Simulation summary

* CuInGa$_{4}$Te$_{8}$ [No. 111]: SG4 (remark: doubtful: the gap is so narrow that the bands may be inverted) hole effective mass m$_{h}$* harmonically averaged over directions 0.137 m0
* InAlBP$_{3}$ [No. 8]: DFT (PBEsol) average volume per atom 18 Å^3/atom